Calculated properties

LaNi2SiGe (space group Fmm2) was studied in LAK (remark: doubtful: it includes the strain energy of another functional's geometry), where its energy of mixing from LaNi2Ge2 and LaNi2Si2 in the I4/mmm structure equals 1.680 meV/atom.